Computed values

| Formula | Space group | Method | Result |
|---|---|---|---|
| La₄Bi₂PS | Imma | r²SCAN+rVV10 | (ρλ)_max (worst transport axis) 37.5 ×10⁻¹⁶ Ω m² |
| Ba₂Pd₂Zn₁₅ | R3̄m | DFT (r2SCAN) | (ρλ)_max (worst transport axis) 29.6 ×10⁻¹⁶ Ω m² |
| YFe2Si2 | I4/mmm | DFT (r2SCAN) | (ρλ)_max (worst transport axis) 26.4 ×10⁻¹⁶ Ω m²; charge-current spin polarization Pj 87 % |
| FeRu₂Ir₆ | C2/m | DFT (r2SCAN) | (ρλ)_max (worst transport axis) 15.2 ×10⁻¹⁶ Ω m² |
| V3CrIn2C2 | P3m1 | DFT (r2SCAN) | (ρλ)_max (worst transport axis) 240 ×10⁻¹⁶ Ω m² |
| CaLaMg₂Ni | P4/mmm | DFT (r2SCAN) | (ρλ)_max (worst transport axis) 29.8 ×10⁻¹⁶ Ω m² |
| NiCu₃ | R3̄m | DFT (r2SCAN) | (ρλ)_max (worst transport axis) 9.27 ×10⁻¹⁶ Ω m²; charge-current spin polarization Pj 20 % |
| TiNbP | Pnma | DFT (r2SCAN) | (ρλ)_max (worst transport axis) 26.6 ×10⁻¹⁶ Ω m² |
| Y₂MgRu | Pnma | DFT (r2SCAN) | (ρλ)_max (worst transport axis) 38.7 ×10⁻¹⁶ Ω m² |
| Zr₂Rh₃Pt₃ | Pmmm | DFT (r2SCAN) | (ρλ)_max (worst transport axis) 12.2 ×10⁻¹⁶ Ω m² |
| ZrAu₂Zn | Pmmn | DFT (r2SCAN) | (ρλ)_max (worst transport axis) 14.1 ×10⁻¹⁶ Ω m² |
| Sr₂Pt₂In₃ | C2/m | DFT (r2SCAN) | (ρλ)_max (worst transport axis) 31.9 ×10⁻¹⁶ Ω m² |
| La2Pd6Si3 | P-62m | DFT (r2SCAN) | (ρλ)_max (worst transport axis) 23.3 ×10⁻¹⁶ Ω m² |
| TiCo2Ni6 | C2/m | DFT (r2SCAN) | (ρλ)_max (worst transport axis) 14.4 ×10⁻¹⁶ Ω m²; charge-current spin polarization Pj 48 % |
| Gd2ThP3 | Immm | DFT (r2SCAN) | (ρλ)_max (worst transport axis) 31.6 ×10⁻¹⁶ Ω m² |
| SrAuAl₆ | P4/mmm | DFT (r2SCAN) | (ρλ)_max (worst transport axis) 26.0 ×10⁻¹⁶ Ω m² |
| Y₂SiB₃ | Fmmm | DFT (r2SCAN) | (ρλ)_max (worst transport axis) 20.1 ×10⁻¹⁶ Ω m² |
| TiCuSn₂ | P4/nmm | DFT (r2SCAN) | (ρλ)_max (worst transport axis) 19.1 ×10⁻¹⁶ Ω m² |
| Sc₈Sb | I4/mmm | DFT (r2SCAN) | (ρλ)_max (worst transport axis) 29.2 ×10⁻¹⁶ Ω m² |
| ScHf2AlC | P4/mmm | DFT (r2SCAN) | (ρλ)_max (worst transport axis) 16.5 ×10⁻¹⁶ Ω m² |
| Zr5AlPb2 | I4/mcm | DFT (r2SCAN) | (ρλ)_max (worst transport axis) 32.9 ×10⁻¹⁶ Ω m²; charge-current spin polarization Pj 9 % |
| MgAg₂Sn | P4/mmm | DFT (r2SCAN) | (ρλ)_max (worst transport axis) 21.9 ×10⁻¹⁶ Ω m² |
| Ni2CuGe4 | R-3m | DFT (r2SCAN) | (ρλ)_max (worst transport axis) 21.6 ×10⁻¹⁶ Ω m² |
| Fe₆RhPd₁₂ | R3̄ | DFT (r2SCAN) | (ρλ)_max (worst transport axis) 16.3 ×10⁻¹⁶ Ω m²; charge-current spin polarization Pj 77 % |